DFT results

Q: What does r2SCAN+rVV10//rev-vdW-DF2 give for SiH2Cl adsorbed on Ir(111) (remark: the same calculation in rev-vdW-DF2 missed its lab check)?
A: The formation energy relative to SiH4(g), HCl(g) and H2(g) is -2.68 eV.